crystal  symmetry  system  theory  remark  result
AlAs  F-43m, #216  pulled along [100] under a steady isostatic pressure of 4 GPa, otherwise free to deform, stress and strain zeroed after pressurization  HSE06 on r²SCAN geometries  not checked against measurements; a rough estimate, from a coarse k-mesh; in r2SCAN an instability sets in before the peak  theoretical tensile strength (estimated at the strain of the r2SCAN stress peak) 29.2 GPa
Mo2C  Pbcn, #60  vacancy-mediated silver diffusion, Mo-site substitution plus Mo vacancy, a < c < b cell convention  RPBE on r²SCAN geometries  not checked against measurements; activation energies built on it missed their lab check  migration barrier in all three dimensions 2.97 eV; maximum saddle-point energy of the dopant-moving jumps, with the lowest dopant–vacancy pair as zero 1.24 eV
2H-AlN  -  calcium–vacancy defect pair (Ca_Al–V_N), charge -1, spin 1/2, about C1 symmetry, nucleus: Al with 3 N at 1.88 to 1.94 Å, 3.17 Å from the atom with the most spin  PBEsol on HSE06 geometries  the sign means little, as η is near 1  quadrupole coupling constant CQ(²⁷Al) 4.04 MHz
the reaction Al(N(CH3)2)3Cl* → Al(N(CH3)2)3* + Cl* on Al-terminated Ni2Al3(10-11)  -  -  RPBE//rev-vdW-DF2  -  ETS − EIS, with the adsorbed reactant as initial state 0.58 eV
monoclinic ZrO2  -  gallium–germanium defect pair (Ga_Zr–Ge_Zr), charge 0, spin 1/2, about C1 symmetry, nucleus: O with 1 Ga at 1.91 Å and 2 Zr at 2.21 to 2.25 Å, 2.26 Å from the atom with the most spin  r²SCAN on HSE06 geometries  a lower, rearranged state exists; in a test radical the isotropic part was over 25% off the all-electron value  isotropic ¹⁷O hyperfine constant A_iso -81.7 MHz; anisotropic part b of the ¹⁷O hyperfine interaction (A∥ = a_iso + 2b) -61.9 MHz
bare RuAl(110)  -  ordered monolayer of the carboxylic acid C7H6O2 (R-COOH → RCOO* + ½ H2, R = phenyl), 3.19 molecules per nm², 2 per cell  rev-vdW-DF2  this kind of calculation missed its lab check; r2SCAN+rVV10's magnetism here may be an artefact; such tilts were far too large; a carboxylate has bent over, and binds through its carbon too; a ring has leant over, and binds through its carbons  mean polar angle of the tail axes w.r.t. the surface normal 44.5 °
HfO2  Pca21, #29  silicon–titanium defect pair (Si_Hf–Ti_Hf), most favourable atomic arrangement for each defect charge  DFT-HSE06  the spin is unsure; not checked against measurements  variation in defect formation energy with Fermi level at the top of the valence band, charge state -2, isotropic volume change of -1.5% 67 meV; variation in defect formation energy with Fermi level at the top of the valence band, charge state -2, isotropic volume change of +1.5% -84 meV; ΔE_form (-2% biaxial strain, (001) plane, q = -2, EF at VBM) 7 meV; ΔE_form (+2% biaxial strain, (001) plane, q = -2, EF at VBM) -248 meV; strain-induced shift in formation energy for charge state q = -2 with EF at the valence band maximum, uniaxial stress along [100], ε = -1% -25 meV; strain-induced shift in formation energy for charge state q = -2 with EF at the valence band maximum, uniaxial stress along [100], ε = +1% 10 meV
Ba-doped, O-deficient tetragonal Hf0.5Zr0.5O2 (P42/nmc) with Ba on 6.25% of cation sites and compensating vacancies on 3.12% of O sites  -  film constrained in plane to the (111) net of the polar phase, biaxially strained by +2%, own lowest-energy orientation, alloy modeled by one Hf15Zr15Ba2O62 SQS  r²SCAN+rVV10  the tetragonal cell is distorted, and is tetragonal only on average  mean bond length around Ba 2.599 Å; mean bond length around Hf 2.127 Å
Hf0.5Zr0.5O2 in the tetragonal P42/nmc phase with 9.38% scandium and 9.38% phosphorus substitution on the cation sublattice  -  stress-free, Hf13Zr13Sc3P3O64 SQS supercell, one configuration  r²SCAN+rVV10  the tetragonal cell is distorted, and is tetragonal only on average; the cell is held, and may deform if free  effective polar-mode frequency 249 1/cm
O interstitial in 4:1:1 (In:Ga:Zn) amorphous In-Ga-Zn oxide  -  mean over sites, EF = Ec, versus ½O2  DFT-r2SCAN  a learned potential made the glass; not checked against measurements, and a related check on crystals missed  E_form, charge state -2 -0.61 eV
silicon in place of an tungsten atom in amorphous W50Si20N30  -  averaged over the different sites  DFT-r2SCAN  not checked against measurements; a learned potential made the glass; some hops don't start from their lowest state; sites were chosen for an easy hop of the host's atom  migration barrier into a neighboring W vacancy 0.71 eV
reaction Pt(acac)2(g) + 19/2 O2(g) → Pt(s) + 6 CO2(g) + 4 CO(g) + 7 H2O(g)  -  acac: acetylacetonate  ωB97M-V with measured sublimation enthalpies  this method missed its lab check  enthalpy change of the reaction at 298 K -39.41 eV
F_O defect in a-Ga-Zn-O (Ga/Zn = 2/1)  -  mean value over the sites  DFT-r2SCAN  a learned potential made the glass; not checked against measurements  (+/−) CTL below the CBM -0.49 eV
Si(100)-2×1 with the dangling bond of every dimer atom saturated by one Cl  -  etch step Cl2(g) → Cl (held as an anion, near the surface but with no covalent bond to it) + Cl (on the site's own Si and its neighbour Si), with the surface's Si-Si parted (the first reaction of Cl2 near the Si-Ge back bond of (*Ge)(*Si)(*SiCl)SiCl; Ge in place of one of the site's Si neighbours), 1.18 nm² supercell  rev-vdW-DF2//r²SCAN+rVV10  not checked against measurements  reactant adsorption energy (negative if bound) -0.18 eV; relative energy of the product (separated reactants = 0) -0.22 eV
Pbca Hf0.5Zr0.5O2 doped with 3.12% Mg on the cation sublattice, with 1.56% charge-compensating plus 1.56% uncompensated vacancies on the O sublattice  -  stress-free, Zr16Hf15MgO62 SQS supercell, one configuration  HSE06 on r²SCAN+rVV10 geometries  not checked against measurements  computed band gap (counting any defect levels) 2.40 eV
near-interface V_O, amorphous Al2O3 on 1L WSe2  -  distance to interface 2 = 2.1 Å, in a-Al2O3, Al coordination number 3  HISS  one site in one model; shallow levels aren't counted; a lower structure may be missing  stable charge state with the Fermi level at the VBM of monolayer WSe2 2 e; equilibrium charge state (EF at the 1L-WSe2 CBM) 0.00 e